Calculated properties

Crystal & System & Functional & Result \\
\hline
first transition state in the aqueous cleavage of the Si-N bond of SiF3-N(SiH3)2 (a cluster model of silicon nitride) by HF with acetic acid & 3 further explicit waters, etchant at 1 mol/L, its parts already together, associative path; at this point: Si-F forms and H transfer & ωB97M-V/SMD//B3LYP-D4 & Wiberg bond index of the Si–N bond to the leaving group 0.81; IAO partial charge of the central Si 2.03 e; IAO charge on the leaving N -1.34 e; Wiberg bond index of the forming Si–F bond 0.13 \\
aqueous Si(OH)3-NHCH3 & before any attack on the bond shown by the dash & ωB97M-V/SMD//B3LYP-D4 & Wiberg bond index of the Si–N bond to the leaving group 0.82; IAO partial charge of the central Si 1.91 e; IAO charge on the leaving N -0.90 e; HOMO energy -9.259 eV; LUMO eigenvalue (state may have diffuse character) 0.706 eV \\
fifth intermediate in the aqueous cleavage of the Si-N bond of Si(NH2)2F-NHSiH3 (a cluster model of silicon nitride) by HF & 3 further explicit waters, etchant at 1 mol/L, associative path; at this point: adduct & ωB97M-V/SMD//B3LYP-D4 & Wiberg bond index of the Si–N bond to the leaving group 0.42; IAO partial charge of the central Si 1.84 e; IAO charge on the leaving N -0.92 e; Wiberg bond order of the new Si–O bond 0.56 \\
first transition state in the aqueous cleavage of the Si-N bond of Si(NH2)2(OH)-NHSiH3 (a cluster model of silicon nitride) by water (helped by F⁻) & 3 further explicit waters, etchant at 1 mol/L, associative path; at this point: Si-O forms & ωB97M-V/SMD//B3LYP-D4 & Wiberg bond index of the Si–N bond to the leaving group 0.75; IAO partial charge of the central Si 1.74 e; IAO charge on the leaving N -1.19 e; Wiberg bond index of the forming Si–O bond 0.17 \\
second TS of Si-N bond scission by H₃PO₄ in aqueous solution (Si(OH)₃-NHSiH₃ cluster model of silicon nitride) & 3 further explicit waters, etchant at 1 mol/L, associative path; at this point: Si-N breaks & ωB97M-V/SMD//B3LYP-D4 & Wiberg bond index of the Si–N bond to the leaving group 0.16; IAO partial charge of the central Si 1.91 e; IAO charge on the leaving N -0.99 e \\
the second intermediate in the aqueous cleavage of the Si-N bond of Si(NH2)2F-NH2 (a cluster model of silicon nitride) by HF2⁻ & 3 further explicit waters, etchant at 1 mol/L, associative path; at this point: adduct & ωB97M-V/SMD//B3LYP-D4 & Wiberg bond index of the Si–N bond to the leaving group 0.50; IAO partial charge of the central Si 1.86 e; IAO charge on the leaving N -0.79 e \\
the second intermediate in the aqueous cleavage of the Si-N bond of Si(NH2)2F-NHSiH3 (a cluster model of silicon nitride) by F⁻ with NH4⁺ & 3 further explicit waters, etchant at 1 mol/L, its parts already together, associative path; at this point: adduct & ωB97M-V/SMD//B3LYP-D4 & Wiberg bond index of the Si–N bond to the leaving group 0.52; IAO partial charge of the central Si 1.84 e; IAO charge on the leaving N -0.97 e \\
second intermediate in the aqueous cleavage of the Si-N bond of SiF3-NHSiH3 (a cluster model of silicon nitride) by two HF & 3 further explicit waters, etchant at 1 mol/L, its parts already together, associative path; at this point: adduct & ωB97M-V/SMD//B3LYP-D4 & Wiberg bond index of the Si–N bond to the leaving group 0.49; IAO partial charge of the central Si 2.06 e; IAO charge on the leaving N -0.97 e \\
second activated complex formed as water breaks the Si–N bond of Si(NH₂)₂F-NHSiH₃ (a cluster mimicking silicon nitride) with the help of HF in an aqueous medium & 3 further explicit waters, etchant at 1 mol/L, associative path; at this point: 3 H transfers & ωB97M-V/SMD//B3LYP-D4 & Wiberg bond index of the Si–N bond to the leaving group 0.77; IAO partial charge of the central Si 1.81 e; IAO charge on the leaving N -1.18 e \\
second intermediate in the aqueous cleavage of the Si-N bond of Si(OSiH3)2(NH2)-NHSiH3 (a cluster model of silicon oxynitride) by F⁻ & 3 further explicit waters, etchant at 1 mol/L, associative path; at this point: adduct & ωB97M-V/SMD//B3LYP-D4 & Wiberg bond index of the Si–N bond to the leaving group 0.79; IAO partial charge of the central Si 1.83 e; IAO charge on the leaving N -1.18 e; Wiberg bond order of the new Si–F bond 0.45 \\
fifth intermediate in the aqueous cleavage of the Si-N bond of Si(NH2)F2-NH2 (a cluster model of silicon nitride) by acid hydrolysis with H3O⁺ & 3 further explicit waters, etchant at 1 mol/L, associative path; at this point: adduct & ωB97M-V/SMD//B3LYP-D4 & Wiberg bond index of the Si–N bond to the leaving group 0.47; IAO partial charge of the central Si 1.91 e; IAO charge on the leaving N -0.76 e \\
first intermediate along the reaction coordinate for breaking the Si-N bond of Si(NHSiH₃)(NH₂)₂-NHSiH₃ (a cluster representing silicon nitride) with HF₂⁻ in aqueous medium & 3 further explicit waters, etchant at 1 mol/L, associative path; at this point: adduct & ωB97M-V/SMD//B3LYP-D4 & Wiberg bond index of the Si–N bond to the leaving group 0.71; IAO partial charge of the central Si 1.75 e; IAO charge on the leaving N -1.18 e; Wiberg bond order of the new Si–F bond 0.45 \\
second transition state in the aqueous cleavage of the Si-N bond of SiH(OH)2-NHSiH3 (a cluster model of silicon nitride) by acid hydrolysis with H3O⁺ & 3 further explicit waters, etchant at 1 mol/L, associative path; at this point: Si-N breaks and H transfer & ωB97M-V/SMD//B3LYP-D4 & Wiberg bond index of the Si–N bond to the leaving group 0.15; IAO partial charge of the central Si 1.66 e; IAO charge on the leaving N -1.00 e \\
the second intermediate in the aqueous cleavage of the Si-N bond of SiF3-NHSiH3 (a cluster model of silicon nitride) by H3PO4 & 3 further explicit waters, etchant at 1 mol/L, associative path; at this point: adduct & ωB97M-V/SMD//B3LYP-D4 & Wiberg bond index of the Si–N bond to the leaving group 0.46; IAO partial charge of the central Si 2.02 e; IAO charge on the leaving N -0.94 e; Wiberg bond order of the new Si–O bond 0.67 \\
first transition state (TS1) for breaking the Si-N bond of the Si3N4 model cluster Si(OH)₃-NHSiH₃ with NH₃ in water & 3 further explicit waters, etchant at 1 mol/L, associative path; at this point: Si-O forms and H transfer & ωB97M-V/SMD//B3LYP-D4 & Wiberg bond index of the Si–N bond to the leaving group 0.76; IAO partial charge of the central Si 1.82 e; IAO charge on the leaving N -1.19 e; Wiberg bond index of the forming Si–O bond 0.39 \\
second transition state in the aqueous cleavage of the Si-N bond of Si(NH2)-NH at a corner of the cage Si4(NH)6, whose other corners bear H (a cluster model of silicon nitride) by OH⁻ & 3 further explicit waters, etchant at 1 mol/L, associative path; at this point: Si-N breaks and H transfer & ωB97M-V/SMD//B3LYP-D4 & Wiberg bond index of the Si–N bond to the leaving group 0.45; IAO partial charge of the central Si 1.67 e; IAO charge on the leaving N -1.07 e \\